compound & space group & system & method & volume [Å³ per atom] \\
\hline
Cu₂SrSiS₄ & I4̄2m & +1.2% biaxial strain parallel to (001) & HSE & 20.1 \\
Mg3CdHg2S6 & C2/m & - & HSE & 24.4 \\
BaRuSb (barium ruthenium antimonide) & P4/nmm & - & mBEEF & 28.8 \\
Hf2TiIr9 & P-3m1 & - & PET-OMAD-S (machine-learned potential) & 14.8 \\
BeHg4S3Te2 & R3m & - & r²SCAN & 27.1 \\
Bi₂Ca₂SrBaO & I4mm & - & vdW-DF3-opt2 & 29.6 \\
GaAl2BN4 & I-42m & -1% biaxial strain in the (001) plane & GGA-PBEsol & 9.3 \\
Sr-Mg-Zn compound Sr₂MgZn & P4mm & - & r²SCAN+SOC & 33.7 \\